We ran HSE06 on the Sc-Pt-Pb compound ScPt$_2$Pb (space group Fm$\bar{3}$m, no. 225) (in the unit cell of ScCo$_2$Pb) and found that its calculated band gap is 0.00 eV.
We ran PBEsol+DMFT on TiNb$_3$CN$_3$ (space group Pm$\bar{3}$m, no. 221) and found that its calculated band gap is 0.00 eV.